Simulation summary

| crystal | space group | method | largest static d for like polarisations [pm/V] | powder-averaged static d [pm/V] |
|---|---|---|---|---|
| B1 N3 O7 P4 | Cc, #9 | r2SCAN, static, by perturbation theory | 2.10 | 1.41 |
| ordered Ga2Te1.75Se1.25 | P1, #1 | r2SCAN, static, by perturbation theory | 260.04 | 134.83 |
| Ga19 P7 Se13 | Cm, #8 | r2SCAN, static, by perturbation theory | 100.58 | 50.35 |
| Cl1 Na4 O12 V3 Zn3 | R3c, #161 | r2SCAN, static, by perturbation theory | 4.44 | 2.42 |